Simulation summary

| compound | space group | lab value | method | result |
|---|---|---|---|---|
| YAl intermetallic | Pm-3m | a = 3.754 Å (CsCl type, 298 K); YAl (Cmcm): density 3.921 g/cm³ (X-ray density) | r2SCAN | density 4.112 g/cm³; avg. NN distance rNN 3.121 angstrom; a 3.604 angstrom; average Al-site bond length (8 nearest neighbors) 3.121 angstrom |
| ordered Rh2Al0.5Ga0.5Si2 | C2/m | - | r2SCAN | density 7.123 g/cm³; avg. NN distance rNN 2.396 angstrom; a 12.15 angstrom; cell parameter along the b axis 4.120 angstrom; unit-cell edge length c 7.138 angstrom; lattice parameter β (conventional cell) 125.9 deg |
| ScZrRuAu | P4mm | - | r2SCAN | density 9.851 g/cm³; avg. NN distance rNN 2.827 angstrom; a 3.276 angstrom; unit-cell edge length c 6.819 angstrom; average Au-site bond length (8 nearest neighbors) 2.945 angstrom |
| In3Al2NSb4 | R3m | - | r2SCAN | density 5.221 g/cm³; avg. NN distance rNN 2.516 angstrom; a 4.324 angstrom; unit-cell edge length c 53.01 angstrom; average N-site bond length (4 nearest neighbors) 2.368 angstrom |
| Ga4BSb5 | Imm2 | - | r2SCAN | density 5.647 g/cm³; avg. NN distance rNN 2.508 angstrom; a 4.198 angstrom; cell parameter along the b axis 21.08 angstrom; unit-cell edge length c 5.969 angstrom; average Ga-site bond length (4 nearest neighbors) 2.637 angstrom |
| rubidium niobium telluride (RbNbTe2) | P-6m2 | - | r2SCAN | density 6.059 g/cm³; avg. NN distance rNN 3.024 angstrom; a 3.901 angstrom; unit-cell edge length c 9.018 angstrom; average Rb-site bond length (6 nearest neighbors) 3.577 angstrom |
| Rh2CoNi | C2/m | - | r2SCAN | density 10.69 g/cm³; avg. NN distance rNN 2.577 angstrom; a 8.504 angstrom; cell parameter along the b axis 2.621 angstrom; unit-cell edge length c 4.577 angstrom; lattice parameter β (conventional cell) 99.97 deg |
| AgGaP2Se5S | P1 | - | r2SCAN+D3(BJ) | density 4.788 g/cm³; avg. NN distance rNN 2.256 angstrom; a 6.284 angstrom; cell parameter along the b axis 6.302 angstrom; unit-cell edge length c 7.011 angstrom; mean nearest-neighbour distance of S 2.031 angstrom |